First-principles data

Within LDA+U, LiCoO2 (P4/mmm) is found to have a magnetic moment of 0.9 μB/atom.